{"formula": "clean (110)-oriented RuAl surface", "case": "intact adsorbed W(CO)6, surface coverage 1.00 nm⁻²", "xc": "r²SCAN on r²SCAN+rVV10 geometries", "remark": "at best metastable, as a reacted form is lower", "work function (WF) of the surface with the adsorbed species [eV]": 5.37}